Compound, Space group, System, Method, Remark, Result
GeSiO4, Pmmm, "Cl substituting for O (next to 3 Ge), 1 in 32", DFT-HSE06, -, calculated largest energy gap near the Fermi level 4.285 eV; calculated occupied-unoccupied gap 0.000 eV
NiAg2Ba2O2Se2, I4/mmm, "substitutional Sb on the Se site, substituted fraction x = 1/8", DFT-PBEsol, -, energy of substitution 1.67 eV
TiCr2, Fd-3m, -, DFT (LDA), -, DOS near E_F (about ±0.4 eV) 0.684 states/eV per atom
Al2PdTi3, -, "(100) surface slab, t_film ≈ 10 Å, surface ∥ parent {110}_tet", DFT-PBEsol, -, E_vac − E_F 4.12 eV
Al2Mg2Se3Te2, P-3m1, "neutral Al antisite on the Mg site, 36-atom supercell", r²SCAN+D3(BJ), -, average outward movement of the atoms coordinating the defect site -0.070 angstrom; largest displacement of a host atom 0.074 angstrom
Ag3Au12Cr, P4/mmm, -, DFT-PBEsol, -, cell parameter a 4.087 angstrom; lattice constant c 16.06 angstrom
RaCa2As2, P-3m1, "(11-20) surface, 4.9 Å film", MS0, doubtful: it includes the strain energy of another functional's geometry, E_surf 0.63 J/m2
La2AgGa10, C2/m, -, DFT-r2SCAN, -, V/N 20.0 Å^3/atom
CdHg3ZnS5, Cm, "neutral Hg-on-S antisite (site 1 of 5), 30-atom cell", r²SCAN+D3(BJ)-ATM, doubtful, net magnetic moment of the simulation cell (spin only) 0.375 Bohr magnetons; highest spin magnetic moment among all atomic sites 0.044 Bohr magnetons
thortveitite-type lutetium pyrosilicate, -, "substitutional La on the Lu site, substituted fraction x = 1/6", MACE-MPA-0 (machine-learned potential), -, energy of substitution 0.48 eV
NbLaNaKO5, P4/nmm, "(100)-oriented surface, 5.8 Å thin film", MS0, -, electron affinity 1.83 eV
Nb2GeO6, Cc, "Ta substituting for Nb (site 2 of 2), 1 in 8", DFT-HSE06, -, cell parameter a 16.85 angstrom; length of lattice vector b 4.864 angstrom; lattice constant c 5.574 angstrom; mean distance between the dopant and its 6 nearest neighbours 2.001 angstrom; volume change per atom 0.035 %
InSc2Si2, P4/mbm, -, DFT-r2SCAN, -, elastic tensor component C33 160.9 GPa; elastic tensor component C44 77.59 GPa; Poisson's ratio (Hill) 0.231; longitudinal sound velocity v_l (polycrystalline) 6.179 km/s; transverse elastic wave velocity in the polycrystal 3.655 km/s; θ_D from elastic constants 453.9 K
HgCd2S2Se, Cmc21, -, DFT-HSE06, -, calculated largest energy gap near the Fermi level 1.359 eV; calculated occupied-unoccupied gap 1.359 eV
MgV3O4F4, Pm, "neutral O vacancy (site 1 of 4), 24-atom cell", MS-B86bl, -, net magnetic moment of the simulation cell (spin only) 12 Bohr magnetons; highest spin magnetic moment among all atomic sites 2.165 Bohr magnetons
Ga2NiRhLa, P4/nmm, "(100)-oriented surface, 8.5 Å thin film", DFT-HSE06, -, DOS near E_F (about ±0.2 eV) 0.539 states/eV per atom